Simulation summary

| formula | system | method | remark | ¹¹⁵In quadrupole coupling C_Q (eQV_zz/h) [MHz] |
|---|---|---|---|---|
| a-InGaZnO4 cooled at a rate of 270 × 10¹² K/s | In atom (bonded to 5 O; 3.86 Å from the defect) at an O vacancy (charge 0; the missing O was bonded to 2 In and 1 Ga; nearest metals Ga at 1.7 Å, In at 2.0 Å, In at 2.5 Å, Zn at 2.9 Å and In at 3.0 Å) | HSE06 on r²SCAN geometries | such values missed their lab check, which had only other elements; a learned potential made the glass | 82 |